DFT results

Calculations on La5Lu3O12 in Pm with MACE-MPA-0+D3(BJ) (machine-learned potential) (remark: doubtful: the cell and its end members may not have kept one structure) yield a mixing energy relative to La$_{2}$O$_{3}$ and Lu$_{2}$O$_{3}$ in the Pnma structure of 73.64 meV/atom.